First-principles data

V4SiC2 (space group Cmcm), interstitial Fe
functional: DFT-r2SCAN
Fe binding energy (one added atom): -2.79 eV
ΔV_rel(Fe_i): 13.3 Å^3
change in total magnetization of the cell upon insertion of one Fe atom: 0.00 Bohr magnetons

GeNi2Si (space group P2_1/m), Fe at an interstitial site (Fe_{i})
functional: DFT-r2SCAN
remark: with one Ni atom pushed out of its site, sensitive to the k-mesh, with the framework broken
Fe binding energy (one added atom): -1.25 eV

C4HfTi5 (space group C2/m), Fe at an interstitial site (Fe_{i})
functional: DFT-r2SCAN
Fe binding energy (one added atom): -2.20 eV
ΔV_rel(Fe_i): 7.3 Å^3
change in total magnetization of the cell upon insertion of one Fe atom: 0.25 Bohr magnetons

AlInO2 (space group R-3m), Fe at an interstitial site (Fe_{i})
functional: DFT-r2SCAN
remark: may include the filling of a band
Fe binding energy (one added atom): -2.78 eV

CMoV (space group P3m1), Fe at an interstitial site (Fe_{i})
functional: DFT-r2SCAN
Fe binding energy (one added atom): -3.95 eV
ΔV_rel(Fe_i): 14.7 Å^3
change in total magnetization of the cell upon insertion of one Fe atom: 1.7 Bohr magnetons

MgB9N (space group R-3m), interstitial Fe
functional: DFT-r2SCAN
Fe binding energy (one added atom): -4.16 eV
ΔV_rel(Fe_i): 8.6 Å^3
change in total magnetization of the cell upon insertion of one Fe atom: 2 Bohr magnetons

AlTaO4 (space group C2/m), interstitial Fe
functional: DFT-r2SCAN
Fe binding energy (one added atom): -3.46 eV
ΔV_rel(Fe_i): 4.8 Å^3
change in total magnetization of the cell upon insertion of one Fe atom: 2 Bohr magnetons

gadolinium gallium garnet (Gd3Ga5O12) (space group Ia-3d), Fe at an interstitial site (Fe_{i})
functional: DFT-r2SCAN
remark: with the framework broken
Fe binding energy (one added atom): -4.68 eV

Pt5Te4 (space group P2_1/c), Fe at an interstitial site (Fe_{i})
functional: DFT-r2SCAN
Fe binding energy (one added atom): -1.41 eV
ΔV_rel(Fe_i): 14.6 Å^3
change in total magnetization of the cell upon insertion of one Fe atom: 3.42 Bohr magnetons

HfN5Zr5 (space group C2/m), Fe at an interstitial site (Fe_{i})
functional: DFT-r2SCAN
Fe binding energy (one added atom): -3.15 eV
ΔV_rel(Fe_i): 10.7 Å^3
change in total magnetization of the cell upon insertion of one Fe atom: 0.00 Bohr magnetons

Hf4SiN3 (space group P63/mmc), interstitial Fe
functional: DFT-r2SCAN
remark: with the framework broken
Fe binding energy (one added atom): 0.48 eV

HfN2Ti (space group R-3m), Fe at an interstitial site (Fe_{i})
functional: DFT-r2SCAN
Fe binding energy (one added atom): -5.44 eV
ΔV_rel(Fe_i): 16.6 Å^3
change in total magnetization of the cell upon insertion of one Fe atom: 0.00 Bohr magnetons

wurtzite GaN (space group P63mc), interstitial Fe
functional: DFT-r2SCAN
Fe binding energy (one added atom): -6.24 eV
ΔV_rel(Fe_i): 16.1 Å^3
change in total magnetization of the cell upon insertion of one Fe atom: 2.07 Bohr magnetons

Bi2Mg4O9 (space group P-3c1), Fe at an interstitial site (Fe_{i})
functional: DFT-r2SCAN
remark: may include the filling of a band
Fe binding energy (one added atom): 0.65 eV

orthorhombic iridium monosilicide, Fe at an interstitial site (Fe_{i})
functional: DFT-r2SCAN
Fe binding energy (one added atom): -1.22 eV
ΔV_rel(Fe_i): 15.7 Å^3
change in total magnetization of the cell upon insertion of one Fe atom: 1.78 Bohr magnetons

TaW3 (space group Immm), Fe at an interstitial site (Fe_{i})
functional: DFT-r2SCAN
remark: with the framework broken
Fe binding energy (one added atom): -6.58 eV

O6Sc3Y (space group Ia-3), Fe at an interstitial site (Fe_{i})
functional: DFT-r2SCAN
Fe binding energy (one added atom): -3.75 eV
ΔV_rel(Fe_i): 7.7 Å^3
change in total magnetization of the cell upon insertion of one Fe atom: 2 Bohr magnetons

AlC3Ti4 (space group P6_3/mmc), Fe at an interstitial site (Fe_{i})
functional: DFT-r2SCAN
remark: with the framework broken
Fe binding energy (one added atom): -1.48 eV

scandium carbodiimide (Sc2(CN2)3) (space group R-3c), Fe at an interstitial site (Fe_{i})
functional: DFT-r2SCAN
Fe binding energy (one added atom): -3.14 eV
ΔV_rel(Fe_i): -16.7 Å^3
change in total magnetization of the cell upon insertion of one Fe atom: 2 Bohr magnetons

beta-cadmium diphosphide, Fe at an interstitial site (Fe_{i})
functional: DFT-r2SCAN
remark: with the framework broken
Fe binding energy (one added atom): -1.95 eV

distorted infinite-layer CaFeO2, native Fe interstitial (Fe_{i})
functional: r²SCAN+U
Fe binding energy (one added atom): -4.80 eV
ΔV_rel(Fe_i): 12.1 Å^3
change in total magnetization of the cell upon insertion of one Fe atom: 2 Bohr magnetons

Hf5Zr2N2 (space group C2/m), interstitial Fe
functional: DFT-r2SCAN
Fe binding energy (one added atom): -1.11 eV
ΔV_rel(Fe_i): 15.0 Å^3
change in total magnetization of the cell upon insertion of one Fe atom: 0.00 Bohr magnetons

Fe5Ge (space group P-3m1), interstitial Fe
functional: DFT-r2SCAN
Fe binding energy (one added atom): -3.85 eV
ΔV_rel(Fe_i): 20.8 Å^3
change in total magnetization of the cell upon insertion of one Fe atom: 2.93 Bohr magnetons

YZr2N3 (space group I4/mmm), interstitial Fe
functional: DFT (LDA)
Fe binding energy (one added atom): -4.82 eV
ΔV_rel(Fe_i): 14.4 Å^3
change in total magnetization of the cell upon insertion of one Fe atom: 0.00 Bohr magnetons